tetragonal Ni8In2Bi (P4/mmm), neutral In vacancy, 44-atom cell, from the pure elements; r²SCAN+rVV10; ΔEf: 2.51 eV
orthorhombic Mg2SnSiN4 (P222_1), neutral Si vacancy, 32-atom cell; GGA-PBEsol; largest on-site spin moment: 0.650 μB
triclinic Si2Te2I (P-1), two-dimensional structure, 1 layer; LDA (remark: doubtful: it includes the strain energy of another functional's geometry); formation enthalpy: -0.11 eV/atom
MgHgO2 (R-3m), Ca substituting for Mg, 1 in 13; optPBE-vdW (remark: doubtful: it includes the strain energy of another functional's geometry); substitution energy: -0.62 eV
monoclinic Na3LiNpO5 (Cm); GGA-PBEsol; total magnetic moment per atom: 0.10 μ_B/atom
trigonal IrRhCoCu (P3m1); PET-OMat-S (machine-learned potential); bulk modulus K: 202 GPa
monoclinic Li2AlPt3Pd6 (C2/m); r²SCAN; polycrystalline shear wave velocity: 2.103 km s⁻¹; Debye temperature from elastic constants: 289.7 K
Zn3Al3Ga2 (R-3m); r²SCAN; polycrystalline shear wave velocity: 1.868 km s⁻¹; Debye temperature from elastic constants: 250.4 K